Simulation summary

At the r2SCAN level, Ba3Mg3SbAs2H3 (space group No. 146) shows a harmonic mean of the directional hole effective masses of 0.612 m_0, a highest zone-center phonon frequency of the computed cell of 1028 cm-1 and an excess enthalpy over a mechanical mixture of P3m1 BaMgAsH and P3m1 BaMgSbH of 3.251 meV/atom.
At the PBEsol level, WCu (space group P4/mmm) shows an average volume per atom of 13.6 A^3/atom.
According to BEEF-vdW, WMoSiGe3 (space group No. 8) (remark: doubtful: it includes the strain energy of another functional's geometry) has a formation energy of -0.06 eV per atom.
According to r2SCAN+rVV10, ScGe2GaSe5 (space group P3m1) has a formation energy of -0.74 eV per atom.
According to AM05, MgNiO2 (space group No. 47) ([001] axis strained uniaxially by -1.5%) has a net magnetic moment μ of 0.00 Bohr magnetons per atom.
According to r2SCAN, MgCdZn3S5 (space group No. 160) ([1-100] axis strained uniaxially by -1%) (remark: without LO-TO splitting) has an ω_max(Γ) of 397 cm-1.
According to PET-OMat-S (machine-learned potential), InAl3P2Sb2 (space group No. 156) has an average volume per atom of 26.8 A^3/atom.
According to r2SCAN, Re2CoGa (space group F-43m) has a net magnetic moment μ of 0.48 Bohr magnetons per atom.
At the PET-OMAD-S (machine-learned potential) level, In2AlGaTe4 (space group No. 1) shows a Hill-averaged shear modulus G_H of 11.86 GPa, a Hill-averaged Young's modulus of 29.92 GPa, a Poisson's ratio from the Hill-averaged bulk and shear moduli of 0.262, a speed of sound (longitudinal, polycrystalline) of 2.499 km/s, a transverse acoustic velocity v_T in polycrystalline form of 1.420 km/s and a θ_D from the mean sound velocity of 152.1 K.
At the HISS level, Ga3Al2P2Sb3 (space group No. 160) shows an average volume per atom of 24.9 A^3/atom.
At the r2SCAN+D3(BJ) level, InAlSe2Te (space group No. 8) (biaxially strained by -0.8% in the (001) plane) shows a calculated bandgap energy of 0.00 eV.
According to HSE06, Sn5Se4Te (space group I4/mmm) has a formation energy of -0.35 eV per atom.